DFT results

crystal & case & method & remark & quadrupole coupling C_Q of ⁷¹Ga [MHz] \\
\hline
a-InGaZnO4 & Ga atom (bonded to 4 O; 3.98 Å from the defect) at an O vacancy holding one H (charge -1; as H on metal; the missing O was bonded to 2 In and 1 Ga; nearest metals Ga at 2.1 Å, Ga at 2.3 Å, In at 2.6 Å, In at 2.8 Å and In at 3.5 Å) & LAK on r²SCAN geometries & such values missed their lab check; a learned potential made the glass; it may ionize in a larger cell; metals trap two of the electrons, and in HSE06 such forms are almost never as stable as charge +1 & -11.7 \\